Computed values

W2SeTe3 (space group P3m1), at 2 GPa by PBE+D3(BJ) => volume 22.3 Å³ per atom
monoclinic Nb2Se5Te3W2 (space group Pm, No. 6) by r2SCAN+D3(BJ) => volume 23.2 Å³ per atom